K2Au3 in Immm, No. 71 by r2SCAN meta-GGA → formation energy per atom -0.38 eV/atom
KHg2 in Imma by BLYP (remark: doubtful: it includes the strain energy of another functional's geometry) → formation energy per atom -0.18 eV/atom; vs experiment: formation enthalpy = -20 kcal/mol (298 K)
Sc2SeTe2 in R-3m, No. 166, ultrathin sheet, 1 layer by PBE+D3(BJ) → formation energy per atom -1.26 eV/atom
YCd4SbS3O in Pmmm, No. 47 by DFT (PBE) → formation energy per atom -0.73 eV/atom
MgCd3O4 in Amm2, No. 38 by DFT-LDA (remark: doubtful: it includes the strain energy of another functional's geometry) → formation energy per atom -1.57 eV/atom
ZrTiPt2Te8 in P2/m, No. 10 by rev-vdW-DF2 → formation energy per atom -0.58 eV/atom
silicon dioxide (SiO2) in Pna21, No. 33 by PBE+D4 (remark: doubtful: it includes the strain energy of another functional's geometry) → formation energy per atom -2.67 eV/atom; vs experiment: SiO2 (phase not stated): formation enthalpy = -910.9 kJ/mol, or -3.147 eV/atom (298 K)
Mg2HgZn2Te5 in R3m, No. 160 by RPBE (remark: doubtful: it includes the strain energy of another functional's geometry) → formation energy per atom -0.54 eV/atom
InBiGaAlSb4 in I-4, No. 82 by r2SCAN meta-GGA → formation energy per atom -0.04 eV/atom
KNaGa3 in I4/mmm, No. 139 by DFT (PBE) (remark: doubtful: it includes the strain energy of another functional's geometry) → formation energy per atom -0.08 eV/atom
Li2TaNbO6 in R3, No. 146 by DFT (PBEsol) (remark: doubtful: it includes the strain energy of another functional's geometry) → formation energy per atom -2.65 eV/atom
Bi4SSe3Te2 in C2/m, No. 12 by rSCAN (remark: doubtful: it includes the strain energy of another functional's geometry) → formation energy per atom -0.37 eV/atom